compound; space group; case; method; remark; defect formation energy [eV]
Hf2TaNb3N6; P3m1; neutral Nb vacancy (site 1 of 3), 48-atom supercell, elemental reference states; r2SCAN meta-GGA; -; 2.78
Sn3As2Se6; P-3; neutral Se vacancy, 33-atom supercell, elemental reference states; HSE06 hybrid DFT; doubtful: it includes the strain energy of another functional's geometry; 0.79
CaFeO2Cl; C2/m; neutral antisite Ca on the Fe sublattice, 30-atom supercell, elemental reference states; GAM; "not the ground state; doubtful: it includes the strain energy of another functional's geometry"; -1.77
HfZr3Sb2As2; P3m1; neutral Zr vacancy (site 3 of 3), 32-atom supercell, elemental reference states; DFT (PBEsol); -; 3.05
In4Ga3Sb7; Cm; neutral Ga vacancy (site 1 of 3), 42-atom supercell, elemental reference states; r2SCAN meta-GGA; doubtful; 2.55
TaNb2Mo5; I4/mmm; neutral H interstitial, 32-atom supercell, elemental reference states; PET-MAD-S 1.6 (machine-learned potential); -; -0.18
La3SeO3; R-3; neutral Se vacancy, 28-atom supercell, elemental reference states; HSE06 hybrid DFT; doubtful: it includes the strain energy of another functional's geometry; 4.89
MgCd2SeTe2; P3m1; neutral Te vacancy (site 1 of 4), 36-atom cell, from the pure elements; DFT (PBEsol); -; 2.90
potassium hexafluoroiridate(IV); P-3m1; neutral F vacancy, 27-atom supercell, elemental reference states; SevenNet-0 (machine-learned potential); -; 2.92
Au4AgZn2Al; R-3m; neutral antisite Au on the Zn sublattice, 32-atom supercell, elemental reference states; DFT (PBEsol); -; 0.43
zirconium(IV) sulfide; C2/m; neutral Zr vacancy (site 1 of 2), supercell size: 36 atoms, chemical potential limit: S-rich; r2SCAN meta-GGA; -; 3.21
TiCuAl5; R3m; neutral Cu-on-Al antisite (site 1 of 5), 28-atom cell, from the pure elements; DFT-LDA; doubtful: it includes the strain energy of another functional's geometry; 0.11
CaBi2SnO6; R3; neutral O vacancy (3-fold site), 40-atom supercell, elemental reference states; HSE06 hybrid DFT; -; 3.81
YScB4; P6/mmm; neutral Y vacancy, 24-atom supercell, elemental reference states; r2SCAN meta-GGA; -; 4.00
Be2Cl3I; Cm; neutral Cl vacancy (site 1 of 3), 36-atom cell, from the pure elements; r²SCAN+D3(BJ); -; 4.48
ZrSnS3Se; Cm; neutral antisite Se on the S sublattice (site 1 of 3), 36-atom supercell, elemental reference states; rVV10; -; 0.37
GaBPSb; P3m1; neutral Sb-on-B antisite, 36-atom cell, from the pure elements; HSE06 hybrid DFT; doubtful: it includes the strain energy of another functional's geometry; 3.11
In7GaP6As2; Pm; neutral As vacancy (next to 2 Ga and 2 In), 32-atom cell, from the pure elements; MACE-MPA-0 (machine-learned potential); -; 2.28
Ca3Au4Zn7; P-1; neutral Zn vacancy (next to 4 Au, 4 Ca and 3 Zn), 28-atom supercell, elemental reference states; rev-vdW-DF2; doubtful: it includes the strain energy of another functional's geometry; 0.70
KBaVF6; P3m1; neutral F vacancy (site 1 of 2), 27-atom supercell, elemental reference states; DFT (PBEsol); -; 5.21
W2AgCuAl8; P312; neutral W vacancy (next to 9 Al and 3 Cu), 36-atom supercell, elemental reference states; DFT-LDA; doubtful: it includes the strain energy of another functional's geometry; 1.25
Hf3ZrO8; P-42m; neutral Hf interstitial, 24-atom supercell, elemental reference states; DFT-LDA; doubtful: it includes the strain energy of another functional's geometry; 2.97
BaAg12; C2/m; neutral Ag interstitial, supercell size: 26 atoms, chemical potential limit: Ba-rich; rev-vdW-DF2; doubtful: it includes the strain energy of another functional's geometry; 1.25
Sc3S2; R-3m; neutral Ar interstitial, 35-atom cell, Sc-rich; r2SCAN meta-GGA; -; 3.89